DFT results

Q: What does r²SCAN+rVV10 give for the band of the Si-Cl stretch of Cl bonded to Si (mixed with the motion of the slab's own bonds; one mode per cell) at the reacting site after the step BCl3(g) → BCl2* + Cl* (at two bonded surface atoms (bare Si and bare Si)) on otherwise H-covered Si(110) (1.3 nm² cell) (remark: the product may have lower forms)?
A: The mean bond distance of the stretching bonds is 2.092 angstrom, the longitudinal Cartesian force constant between the bonded atoms is 12.5 eV/Å² and the weight of the assigned motion in the band is 76 %.

Task: estimate the r²SCAN+rVV10 result for the band of the Al-O stretch of O bonded to Al and two Zn (one mode per cell) at the reacting site after the step O-AlCl2* + H2O → O-AlCl(OH)* + HCl (earlier: AlCl3 monomer binds at O-H and loses Cl as HCl) on a-InGaZnO<sub>4</sub> with 6.9 surface OH sites per nm² (A<sub>cell</sub> = 1.2 nm²) (remark: one small patch, and a learned potential made the glass; the product may have lower forms).
Answer: mean bond distance of the stretching bonds 1.732 angstrom

Q: What does rev-vdW-DF2 give for the band of the symmetric C-H stretch of CH3 bonded to N (one mode per cell) at the reacting site after the step SiMe3(NMe2) → SiMe3* + NMe2* on clean (100) face of germanium with p(2×2)-ordered buckled dimers (A<sub>cell</sub> = 1.3 nm²) (remark: the product may have lower forms)?
A: The mean bond distance of the stretching bonds is 1.113 angstrom.

Q: What does PBEsol give for the band of the antisymmetric Si-N stretch of NH bonded to two Si (2 modes per cell) at the reacting site before the step N-H* + MoF6 → N-MoF5* + HF on (0001)-oriented β-Si<sub>3</sub>N<sub>4</sub> with 6.0 NH<sub>2</sub> and 6.0 NH surface species per nm² (A<sub>cell</sub> = 1.5 nm²) (remark: other bonds also changed, which the equation doesn't show)?
A: The mean bond distance of the stretching bonds is 1.718 angstrom.

Q: What does PBEsol give for the band of the Mo-O stretch of O bonded to Ir and Mo (one mode per cell) at the reacting site after the step MoO2Cl* → MoO2* + Cl* (earlier: MoO2Cl2 dissociates at its bond to Cl) on pristine Ir(111) slab (A<sub>cell</sub> = 1.0 nm²) (remark: the product may have lower forms)?
A: The mean bond distance of the stretching bonds is 1.803 angstrom.

Task: estimate the rev-vdW-DF2 result for the band of the Mo-O stretch of O bonded to Mo (one mode per cell) at the reacting site after the step MoO2Cl2 → MoOCl2* + O* on pristine Pt(111) slab (A<sub>cell</sub> = 1.1 nm²) (remark: the product may have lower forms).
Answer: mean bond distance of the stretching bonds 1.679 angstrom

Task: estimate the PBEsol result for the band of the O-H stretch of hydrogen-bonded OH bonded to Si (the higher in wavenumber of 2 such; one mode per cell) at the reacting site before the step O-H* + O-Hf(OH)3* → (O)2Hf(OH)2* + H2O (earlier: HfCl4 binds at O-H and loses Cl as HCl, then H2O replaces the grafted group's Cl with OH, releasing HCl (three times)) on amorphous SiO2 with 4.1 OH per nm² (1.5 nm² cell) (remark: one small patch, and a learned potential made the glass).
Answer: mean bond distance of the stretching bonds 0.991 angstrom

Q: What does rev-vdW-DF2 give for the band of the B-Cl stretch of Cl bonded to B and Mo (mixed with the symmetric Mo-B stretch of B bonded to two Cl and three Mo; one mode per cell) at the reacting site after the step BCl3 → BCl2* + Cl* on pristine Mo(110) slab (A<sub>cell</sub> = 1.1 nm²) (remark: the product may have lower forms)?
A: The mean bond distance of the stretching bonds is 1.852 angstrom.

Task: estimate the rev-vdW-DF2 result for the band of the O-H stretch of OH bonded to two Hf and Mo (one mode per cell) at the reacting site before the step O-H* + O-MoO2Cl* → (O)2MoO2* + HCl (earlier: MoO2Cl2 binds at O-H and loses Cl as HCl) on hydroxylated (001)-oriented monoclinic HfO<sub>2</sub> surface with 7.6 × 10¹⁴ bridging OH/cm² (A<sub>cell</sub> = 1.1 nm²).
Answer: mean bond distance of the stretching bonds 0.976 angstrom

Q: What does PBEsol give for the band of the Mo-O stretch of O bonded to Mo (one mode per cell) at the reacting site after the step MoO2Cl2 → MoO2Cl* + Cl* on rutile-phase TiO<sub>2</sub>(110), clean (A<sub>cell</sub> = 1.1 nm²) (remark: the product may have lower forms)?
A: The mean bond distance of the stretching bonds is 1.674 angstrom.

Q: What does PBEsol give for the band of the O-C stretch of CH3 bonded to O (2 modes per cell) at the reacting site after the step O-H* + SiPh(OMe)3 → O-SiPh(OMe)2* + MeOH on α-Al<sub>2</sub>O<sub>3</sub>(0001) (hydroxylated, bridging OH: 15.3 nm⁻²) (A<sub>cell</sub> = 1.4 nm²) (remark: the product may have lower forms)?
A: The mean bond distance of the stretching bonds is 1.421 angstrom.

Q: What does r²SCAN+rVV10 give for the band of the Mo-Cl stretch of Cl bonded to Mo (one mode per cell) at the reacting site after the step MoO2Cl2 → MoOCl2* + O* on bare Al(111) (1.1 nm² cell) (remark: the product may have lower forms)?
A: The mean bond distance of the stretching bonds is 2.358 angstrom, the longitudinal Cartesian force constant between the bonded atoms is 9.3 eV/Å² and the weight of the assigned motion in the band is 74 %.

Task: estimate the rev-vdW-DF2 result for the band of the antisymmetric Cu-O stretch of O bonded to three Cu (2 modes per cell) at the reacting site after the step MoO2Cl2 → MoOCl2* + O* on pristine Cu(111) slab (A<sub>cell</sub> = 0.9 nm²) (remark: the product may have lower forms).
Answer: mean bond distance of the stretching bonds 1.886 angstrom

Task: estimate the rev-vdW-DF2 result for the band of the symmetric Co-Cl stretch of Cl bonded to three Co (mixed with the motion of the slab's own bonds; one mode per cell) at the reacting site after the step HfCl4 → HfCl3* + Cl* on pristine Co(0001) slab (A<sub>cell</sub> = 0.8 nm²) (remark: the product may have lower forms).
Answer: mean bond distance of the stretching bonds 2.326 angstrom

Q: What does r²SCAN+rVV10 give for the band of the antisymmetric Ti-N stretch of NH bonded to three Ti (mixed with the antisymmetric Ti-N stretch of N bonded to Mo and three Ti; 13 modes per cell) at the reacting site after the step N-H* + MoO2Cl2 → N-MoO2Cl* + HCl on TiN(111) with a full layer of NH in place of the next N layer (A<sub>cell</sub> = 0.9 nm²) (remark: an idealized termination; the product may have lower forms)?
A: The mean bond distance of the stretching bonds is 2.022 angstrom and the longitudinal Cartesian force constant between the bonded atoms is 4.1 eV/Å².

Q: What does r²SCAN+rVV10 give for the band of the antisymmetric C-H stretch of CH3 bonded to O (2 modes per cell) at the reacting site before the step OMe* → O* + CH3* (earlier: OMe is adsorbed alone) on pristine Rh(111) slab (A<sub>cell</sub> = 1.0 nm²)?
A: The mean bond distance of the stretching bonds is 1.093 angstrom and the longitudinal Cartesian force constant between the bonded atoms is 29.8 eV/Å².

Q: What does PBEsol give for the band of the C-H stretch of CH3 bonded to C (the higher in wavenumber of 2 such; one mode per cell) at the reacting site after the step ZnEt2 → ZnEt* + Et* on Ru(0001) with 0.25 ML of O in hcp hollows, (2×2) (A<sub>cell</sub> = 1.0 nm²) (remark: the product may have lower forms)?
A: The mean bond distance of the stretching bonds is 1.108 angstrom.